Calculated properties

At the DFT-r2SCAN level, a potassium substitutional on niobium (K_{Nb}) in tetragonal niobium trialuminide in I4/mmm, tetragonal shows a q_Bader(K) of 0.42 e, an atomic magnetic moment of potassium of 0 μ_B, a relaxation volume ΔV_rel of 17.1 Å³ and a closest K-Al contact of 2.80 Å.
According to DFT-r2SCAN, K migration by the vacancy mechanism in Rh in Fm-3m (on Rh's site, paired with a vacancy of Rh) has a Bader charge of K in the lowest-energy configuration of 0.58 e, a magnetic moment of K in the lowest-energy state of 0 μ_B, a relaxation volume in the lowest-energy state of 4.6 Å³ and a shortest K-Rh distance in the lowest-energy state of 2.61 Å.
At the DFT-r2SCAN level, K migration by the vacancy mechanism in TaC in Fm-3m (on Ta's site, paired with a vacancy of Ta) shows a Bader charge of K in the lowest-energy configuration of 0.56 e, a magnetic moment of K in the lowest-energy state of 0 μ_B, a relaxation volume in the lowest-energy state of 5.6 Å³ and a shortest K-C distance in the lowest-energy state of 2.38 Å.